Computed values

Within HSE12, molybdenum monoarsenide (MoAs) (Cmcm) is found to have a calculated band gap of 0.0 eV.
Within HSEsol, AuAg2In (P4/mmm) is found to have a calculated band gap of 0.0 eV.